Calculations on tetragonal WO3 [P4/nmm, tetragonal] with PW91 (remark: doubtful) yield an electron effective mass of 0.25 electron masses. Experiment gives WO3 (P21/c) an electron mass of 0.9 m_e (298 K, approximate value).